First-principles data

1. MnBa₂TeO₆ (No. 225), ε_biax = -0.75% in the (001) plane: MACE-MPA-0 (machine-learned potential) (remark: not the ground state) energy relative to the unstrained cell 0.929 meV/atom, mean in-plane stress, positive in tension -1.393 GPa